| Compound | Space group | System | Method | Remark | Result |
|---|---|---|---|---|---|
| C1 Ge1 Nb1 Zr1 | P-3m1 | (11-20) surface plane, film 8.1 angstroms in thickness | HSE06 | doubtful: it includes the strain energy of another functional's geometry | surface formation energy 2.3 J/m2 |
| Ca1 Se6 Sn4 | Cmm2 | - | PET-OMat-S (machine-learned potential) | without LO-TO splitting | highest phonon wavenumber at q = 0 (without LO–TO splitting) 189 cm-1 |
| Br1 I1 Mg2 Se1 | C2/m | - | HSE06+D3(BJ) | doubtful: it includes the strain energy of another functional's geometry | mixing enthalpy with respect to P-3m1 Mg2SeI2 and P-3m1 Mg2SeBr2 0.325 meV atom⁻¹ |
| Al3 Sn1 Sr2 | R-3m | gallium-for-aluminum substitution (Ga_Al), 1 out of 12 | r2SCAN | - | DOS near EF (about ±0.4 eV) 0.383 states/eV per atom |
| Ag1 Al3 Mn2 | P4/mmm | - | r2SCAN | - | DOS near EF (about ±0.4 eV) 0.410 states/eV per atom; electron spin polarization in an energy window around EF -10.98 %; largest on-site spin moment 2.861 Bohr magnetons |
| As1 In6 P5 | C2 | (100) surface plane, film 18.8 angstroms in thickness | HISS | - | theoretical band gap 1.8 eV |
| Sb6 Ti6 Zr1 | P6/mmm | magnesium-for-titanium substitution (Mg_Ti), 1 out of 12 | PET-OMat-S (machine-learned potential) | - | ΔE_sub 1.1 eV |
| C3 Hf1 Ti2 | I4/mmm | (110) surface plane, film 13.3 angstroms in thickness | HSEsol | - | DOS near EF (about ±0.2 eV) 0.106 states/eV per atom |